Computed values

Hf3Zr2Se6Te4 [P3m1], neutral Se vacancy (site 1 of 6), 45-atom cell | rVV10 | density of states N(E) averaged over approximately E<sub>F</sub> ± 0.4 eV 0.371 states/eV per atom
CuNiSbS3 [P212121], (010) surface, 3.7 Å film | PBEsol | specific surface energy 0.59 J m-2
triclinic Zr<sub>3</sub>Y<sub>4</sub>O<sub>12</sub> [No. 2], vanadium atom occupying a Zr lattice site (site 2 of 2), 1 in 6 | HISS | theoretical largest spacing between adjacent energy levels near the Fermi level 4.429 eV | theoretical occupied-unoccupied gap 4.429 eV | total spin moment per cell 1 Bohr magnetons | highest spin moment of any atom 0.835 Bohr magnetons
HfTaS3Se [Pm, monoclinic], 2D sheet, 2L | r2SCAN | density of states N(E) averaged over approximately E<sub>F</sub> ± 0.2 eV 0.374 states/eV per atom
Ti3Se3S2Te [Cm] | rev-vdW-DF2 | cell volume per atom 21.7 Å³ per atom
orthorhombic Zn<sub>3</sub>Sr(100) slab [No. 59], 4.3 Å film | PBEsol | electron work function 3.29 eV
orthorhombic HgZnMg<sub>2</sub>Se<sub>2</sub>Te<sub>2</sub> [No. 38] | HSE06 | cell volume per atom 29.4 Å³ per atom
tetragonal Pb<sub>2</sub>Lu(101) slab [No. 139], 10.9 Å film | PBEsol | electron work function 3.79 eV
monoclinic V<sub>5</sub>TaC<sub>6</sub>(010) slab [No. 12], 8.9 Å film | r2SCAN+D3(BJ) | density of states N(E) averaged over approximately E<sub>F</sub> ± 0.2 eV 0.465 states/eV per atom
Nb5Te4 [I4/m] | HSE06 | density of states N(E) averaged over approximately E<sub>F</sub> ± 0.4 eV 0.476 states/eV per atom
CaP2 [P21/m] | HISS | cell volume per atom 20.4 Å³ per atom
americium oxybromide, Y atom occupying an Am lattice site (Y<sub>Am</sub>) in a sheet, 12.5% Y | r2SCAN (remark: doubtful) | electron work function 5.25 eV
tetragonal ZnRu<sub>5</sub>Ta<sub>4</sub>(110) slab [No. 123], 6.7 Å film | HSE12 (remark: doubtful) | density of states N(E) averaged over approximately E<sub>F</sub> ± 0.2 eV 0.475 states/eV per atom
Sr2InReO6 [P21/c], (010) surface, 11.5 Å film | BLYP | conduction band minimum below the vacuum level 3.26 eV
SnGeSi4 [Pm], B substituting for Si (site 4 of 8), 1 in 16 | r2SCAN (remark: doubtful) | substitution energy E<sub>sub</sub> 0.84 eV
cubic CoIrHfSc [No. 216], neutral antisite Co on the Sc sublattice (Co<sub>Sc</sub>), 32-atom cell, from the pure elements | r2SCAN+rVV10 (remark: doubtful: it includes the strain energy of another functional's geometry) | ΔE<sub>f</sub> 2.08 eV
cubic Sn<sub>2</sub>Ir [No. 225] | HSE06 | density of states N(E) averaged over approximately E<sub>F</sub> ± 0.4 eV 0.346 states/eV per atom
hexagonal VNbCSn(11-20) slab [No. 187], 4.7 Å film | r2SCAN | specific surface energy 1.97 J m-2
orthorhombic Ni<sub>4</sub>CoFe [No. 25] | HISS | density of states N(E) averaged over approximately E<sub>F</sub> ± 0.2 eV 0.315 states/eV per atom | spin polarization near the Fermi level -37.92 % | highest spin moment of any atom 3.318 Bohr magnetons
tetragonal Ga<sub>2</sub>Ni<sub>5</sub>Sb(100) slab [No. 139], 9.3 Å film | LDA | electron work function 4.86 eV
WAl3 [Pmm2], neutral Al vacancy (site 3 of 3), 32-atom cell, Al-rich | r2SCAN | ΔE<sub>f</sub> 2.15 eV
orthorhombic Rh<sub>3</sub>IrY<sub>2</sub>Ge<sub>4</sub> [No. 21], Pb atom occupying a Ge lattice site (Pb<sub>Ge</sub>) (next to 1 Ge and 4 Rh), 1 in 12 | PBEsol | substitution energy E<sub>sub</sub> 2.10 eV
tetragonal Al<sub>5</sub>In [No. 123] | LDA | density of states N(E) averaged over approximately E<sub>F</sub> ± 0.2 eV 0.440 states/eV per atom
monoclinic AlBiTe<sub>3</sub>(010) slab [No. 11], 12.4 Å film | PBEsol | specific surface energy 0.19 J m-2